r2SCANh run on Ti₂P₄TeSe₁₁ [P1] finished: average volume per atom = 30.5 Å^3/atom